ωB97M-V//r2SCAN+rVV10 gives the reaction O-HfCl3* + MeNH2 → O-HfCl2(NHMe)* + HCl (co-reactant's ligand exchange; following O-H* + HfCl4 → O-HfCl3* + HCl; the grafted Hf is bonded to one O and one OH of the surface) on SiO₂(101) surface (α-cristobalite) bearing 4.9 OH/nm² as single silanols (1.63 nm² cell) (remark: r2SCAN+rVV10 missed its lab check on barriers; a lower path may exist; the saddle may be that of another motion) an activation energy from the adsorbed state of 2.06 eV, a ΔE‡ measured from the infinitely separated reactants of 0.68 eV, a reverse barrier from the adsorbed products of 0.09 eV and a ΔE‡_overall, largest rise from any state to a subsequent one, desorption step included of 2.25 eV.
r2SCAN+rVV10 gives the reaction O-H* + O-SiH2Cl* → (O)2SiH2* + HCl (later ligand exchange; following O-H* + SiH2Cl2 → O-SiH2Cl* + HCl; the grafted Si is bonded to one O of the surface) on Si(100)-(2×1), with one OH and one H on each dimer, and every OH on the same side of the row (1.18 nm² cell) (remark: this method missed its lab check on barriers) an activation barrier of 1.09 eV and a reverse barrier from the adsorbed products of 0.83 eV.